Simulation summary

According to HSE06 hybrid DFT, an O vacancy near the interface of HfO2 on GaAs(110) (3.2 Å into the amorphous HfO2 from interface 1, the upper (110) face of GaAs against HfO2, at a site bonded to 4 Hf, Fermi level at the VBM of GaAs, against O2 molecules) (remark: one site in one model; a lower structure may be missing; not checked against measurements) has a formation energy (charge +2) of 5.46 eV. According to r2SCAN ΔSCF on r2SCAN+rVV10 geometries, an N atom (bonded to 2 C and Ti, and to Zr of the surface; N-C 1.47 Å, N-Ti 2.05 Å, N-surface Zr 2.38 Å) of intact adsorbed Ti(NMe2)4 on hydroxyl-covered monoclinic ZrO₂(1̄11) with a bridging OH density of 4.5 × 10¹⁴ cm⁻² (surface coverage 0.75 nm⁻²) (remark: its lab check passed, but had no case like this; a bond of the surface opens) has a core-level N 1s binding energy (from the vacuum level of the adsorbate-free surface, calibrated to one measured line) of 402.54 eV. At the r2SCAN meta-GGA level, orthorhombic Pca21 HfO₂ in which Y atoms clustered next to one another take 12.5% of the metal sites and 3.12% of the O atoms are removed to balance the charge (zero stress, Hf₂₈Y₄O₆₂ supercell, homogeneous switching via Pbcm with O atoms crossing the cation planes) (remark: the same calculation in r2SCAN+rVV10 missed its lab check; real films switch at far lower fields) shows an intrinsic coercive field from the path's steepest slope (forward) of 24.2 MV/cm and an intrinsic coercive field from the path's steepest slope (backward) of 34.7 MV/cm. According to r2SCAN+rVV10, a surface Co atom (bonded to 9 Co, and to Ti of the adsorbate; 0.2 Å below the adsorbate-free surface's top heavy atom) beside intact adsorbed TiCl4 on clean Co(0001) (surface coverage 1.19 nm⁻²) has a shortest bond length Co-Co of 2.29 Å, a longest bond length Co-Co of 2.52 Å and a bond length Co-Ti (to the adsorbate) of 2.13 Å. At the HSE06 at r2SCAN's lattice level, Al on Si's site next to a vacancy of C in 4H-SiC [P63mc] (4H polytype, charge -1, Cs symmetry) (remark: the ground state's spin is unsure) shows a mean distance from Al to 3 C neighbours (for the defect's Al) of 1.995 Å. According to optB88-vdW//rev-vdW-DF2, PF2 adsorbed on Rh(100) (remark: the same calculation in rev-vdW-DF2 missed its lab check) has a formation energy (against HF(g), PH3(g) and H2(g)) of -3.07 eV. According to HSE06 on r2SCAN+rVV10 geometries, Zr-doped wurtzite Al₀.₇₅Sc₀.₂₅N with Zr on 6.25% of cation sites and charge-compensating vacancies on 2.08% of cation sites ((0001) film, +2% biaxial strain, Al₃₂Sc₁₂Zr₃N₄₈ SQS cell, homogeneous polarization switching via the h-BN-like structure) (remark: not checked against measurements) has a switching barrier of 101.7 meV per formula unit. At the r2SCAN+rVV10//rev-vdW-DF2 level, atomic Cl adsorbed on Si-terminated NbSi2(10-12) precovered with 13.7 F per nm² (1.53 nm² cell) (remark: the same calculation in rev-vdW-DF2 missed its lab check on clean surfaces; the surface itself rearranges; may include a further rebuilding of the surface) shows an adsorption energy (negative if bound) of -3.43 eV and a change in adsorption energy from the clean surface (positive if weaker) of 0.38 eV. According to HSE06 hybrid DFT, the Zr-Hf pair (Zr(Al)–Hf(Al)) in AlN (charge -1, spin 1/2, about Cs symmetry, nucleus: Zr with 5 N at 2.11 to 2.67 Å, part of the defect and with the most spin) (remark: hardly checked against measurements for such a metal; much of the isotropic part may be the PAW potential's error; the isotropic part is numerically unsure by about 3 MHz; the orbital term is left out, and may be large; the isotropic part lacks core polarization) has a principal ⁹¹Zr hyperfine value (smallest in size) of -7.98 MHz, a principal ⁹¹Zr hyperfine value (middle in size) of -11.6 MHz and a principal ⁹¹Zr hyperfine value (largest in size) of 19.3 MHz. At the r2SCAN molecular dynamics level, the N knock-on in GaN [#186] (WZ, 4 bonds to Ga, 192-atom cell, 0 K, knock-on ≈3° off [101̄0], 59° from head-on with a bonded atom, impact parameter b = 0.5 Å to Ga 3.7 Å ahead) (remark: not checked against measurements) shows an energy stored in the relaxed damage (after a recoil of 20.6 eV) of 8.15 eV. According to rev-vdW-DF2 on r2SCAN+rVV10 geometries, one Sc atom on unsupported monolayer h-BN with a hole formed by removing one N and its three neighbours, its 6 rim atoms replaced with O (remark: the same calculation in r2SCAN+rVV10 missed its lab check) has a binding energy (at its deepest site, against the free atom, positive if bound) of 1.65 eV, an energy relative to the free atom (at the transition state for passing through) of -1.50 eV, an energy relative to an adatom on the pristine sheet (at its deepest site) of -1.11 eV and an energy relative to an adatom on the pristine sheet (at the transition state for passing through) of -0.96 eV. According to rev-vdW-DF2, Si₂Cl₆ adsorbed on the silicon-terminated (112) face of tetragonal MoSi₂ already covered with 12.1 fluorine atoms per square nanometer (surface cell area 1.24 nm²) (remark: the surface itself rearranges; may include a further rebuilding of the surface) has a longest Cl-Si bond length within the adsorbate of 2.07 Å and a Si-Si bond length within the adsorbate of 2.37 Å. At the transition-state theory on RPBE with PBEsol's prefactor level, a single Zr adatom at a type-A step edge (square microfacet) of Ti(0001) (remark: the same calculation in r2SCAN+rVV10 missed its lab check on barriers; the prefactor is assumed, and may be tenfold off) shows a rate per path of descending the step by exchange (25 °C) of 680 s⁻¹, a rate per path of descending the step by exchange (100 °C) of 56000 s⁻¹, a rate per path of descending the step by exchange (250 °C) of 8.6e+06 s⁻¹ and a rate per path of descending the step by exchange (400 °C) of 1.4e+08 s⁻¹. According to HSE06 on r2SCAN geometries, an O atom (bonded to 4 Ga; to 3 Ga without the defect; 2.73 Å from the defect) at an O vacancy (charge 0; the missing O was bonded to 3 Ga; nearest metals Ga at 2.1 Å, Ga at 2.1 Å, Ga at 2.3 Å, Ga at 3.0 Å and Ga at 3.2 Å) in a-Ga₂O₃ (remark: such values missed their lab check; a learned potential made the glass) has a quadrupole coupling C_Q of ¹⁷O of -2.84 MHz. According to HSE06 hybrid DFT, Ca on Al's site next to a vacancy of Al in α-Al2O3 [R-3c] (in its lowest form at each charge) (remark: not checked against measurements) has a change in formation energy at a hydrostatic volume change of -1.5% (charge -2, Fermi level at the valence band top) of 394 meV, a change in formation energy at a hydrostatic volume change of +1.5% (charge -2, Fermi level at the valence band top) of -413 meV, a change in formation energy at -2% biaxial strain in the (001) plane (charge -2, Fermi level at the valence band top) of 367 meV, a change in formation energy at +2% biaxial strain in the (001) plane (charge -2, Fermi level at the valence band top) of -988 meV, a change in formation energy at -1% strain under uniaxial stress along [100] in the most favourable orientation (charge -2, Fermi level at the valence band top) of -15 meV and a change in formation energy at +1% strain under uniaxial stress along [100] in the most favourable orientation (charge -2, Fermi level at the valence band top) of -250 meV. According to LAK on r2SCAN geometries, an O atom (bonded to 2 In and 1 Ga; 3.32 Å from the defect) at an O vacancy with one H 3.6 Å away (charge -1; as H on metal; the missing O was bonded to 3 In and 1 Ga; the metals nearest to the vacant site are Ga at 1.3 Å, In at 1.7 Å, In at 2.6 Å, In at 2.6 Å and In at 3.7 Å) in a-In-Ga-O (cation ratio In:Ga = 3:1) (remark: such values missed their lab check; a learned potential made the glass; metals trap two of the electrons, and in HSE06 such forms are almost never as stable as charge +1) has a quadrupole coupling C_Q of ¹⁷O of 4.24 MHz.